DFT results

At the r²SCAN level, trigonal Fe<sub>5</sub>Sn (P-3m1) shows an unscreened Drude plasma energy of 5.48 eV, a lowest of the three principal unscreened plasma energies of 5.17 eV, a lowest plasmon excitation energy of 15.44 eV, a −ε′/ε″ (633 nm) of 0.26, a fraction of incident sunlight absorbed by an opaque specimen of 39 % and a visible light transmittance of a 10 nm film of 29 %.
According to r²SCAN+U, rhombohedral Al<sub>2</sub>VO(BO<sub>3</sub>)<sub>2</sub> (R32) has a zz component of the Al electric-field-gradient tensor in its principal axis system of -3.26 ×10²¹ V/m², an EFG asymmetry parameter η at the Al site of 0.00, an Al quadrupolar coupling magnitude of 11.6 MHz, a max. NQR freq. (Al) of 3.47 MHz, a zz component of the V electric-field-gradient tensor in its principal axis system of 2.63 ×10²¹ V/m² and an EFG asymmetry parameter η at the V site of 0.00.
At the r²SCAN+rVV10 level, monoclinic Li<sub>3</sub>GdI<sub>2</sub>Br<sub>4</sub> (C2) shows a Gd-site μ<sub>spin</sub> magnitude (incl. SOC) of 6.95 μB and a total spin moment M<sub>spin</sub> with spin–orbit coupling (SOC) of 6.98 μB per formula unit.
According to r²SCAN+rVV10, triclinic OsCl<sub>2</sub>F<sub>3</sub> (P-1) has an energy above hull (E<sub>hull</sub>) of 25 meV atom⁻¹, an atomization energy per atom of 3.73 eV/atom, a mass density of 4.65 g/cc and a DFT+SOC formation energy of -1.415 eV/atom.
According to r²SCAN, tetragonal Na<sub>2</sub>YbGeO<sub>4</sub> (I-42m) has an E<sub>f</sub> of -2.20 eV/atom.
According to r²SCAN, monoclinic La<sub>3</sub>Cu<sub>4</sub>In<sub>2</sub> (C2/m) has a zz component of the In electric-field-gradient tensor in its principal axis system of -3.53 ×10²¹ V/m², an EFG asymmetry parameter η at the In site of 0.16, an In quadrupolar coupling magnitude of 65.9 MHz and a max. NQR freq. (In) of 11.0 MHz.
At the r²SCAN level, Sr3Ag4Zn4 (Immm) shows a ⟨q<sub>Bader</sub>⟩(Sr) of 1.39 e, a ⟨q<sub>Bader</sub>⟩(Ag) of -0.84 e and a ⟨q<sub>Bader</sub>⟩(Zn) of -0.20 e.
According to r²SCAN, Ca3Zn4 (Cmcm) has a L* value of 85, a CIELAB red-green coordinate a* of 1, a b* value of 7 and a colour coordinate C* (CIELAB) of 7.
At the r²SCAN+rVV10 shifted to the HSE06 gap level, C8H6O5Zn (C2/c) shows a static index of refraction (electronic only) of 1.78, a high-frequency dielectric constant of 3.17, a n at 589 nm of 1.84, a birefringence in the long-wavelength limit of 0.348, a 589 nm birefringence of 0.410 and an Abbe value of 18.
According to r²SCAN+U, rhombohedral Ti<sub>2</sub>Sn(PO<sub>4</sub>)<sub>3</sub> (R-3c) has a volume per atom of 13.3 Å^3/atom.
According to r²SCAN, the 121Sb Mössbauer spectrum of BiSbO3 (C2/c) has a Sb Mössbauer isomer shift with respect to InSb of -2.71 mm/s, an electric quadrupole interaction parameter eQV_zz for antimony of 17.66 mm/s, a zz component of the Sb electric-field-gradient tensor in its principal axis system of -40.3 ×10²¹ V/m² and an EFG asymmetry parameter η at the Sb site of 0.45.
According to HSE, SnV5(PO4)6 (P1) has a calculated energy gap of 0.18 eV.
At the r²SCAN+rVV10 level, hexagonal BaCaAsH (P6<sub>3</sub>mc) shows a m<sub>e</sub>* (∥ ab) of 1.1 m_0 and an electron effective mass along c of 1.2 m_0.
According to r²SCAN, orthorhombic FeRhIr<sub>2</sub> (Pmm2) has an electron occupation of the 3d subshell per iron atom of 6.5, a centroid of the occupied Fe 3d PDOS (E<sub>F</sub> = 0) of -3.53 eV, an electron occupation of the 4d subshell per rhodium atom of 8.3, a centroid of the occupied Rh 4d PDOS (E<sub>F</sub> = 0) of -3.18 eV, an electron occupation of the 5d subshell per iridium atom of 7.9 and a centroid of the occupied Ir 5d PDOS (E<sub>F</sub> = 0) of -3.80 eV.
At the r²SCAN with spin–orbit coupling level, C8H10CdCl2N4 (Pc) shows a spin-orbit-induced spin splitting in the valence band of 0.00 meV and a conduction-electron spin splitting of 0.00 meV.
At the r²SCAN level, Y2Ir5Zn5 (Pmmm) shows an optical absorption per unit volume of a small spherical particle in water between 400 and 700 nm of 19 μm²/μm³ and an optical absorption per unit volume of a small spherical particle in water between 700 and 1350 nm of 4.5 μm²/μm³.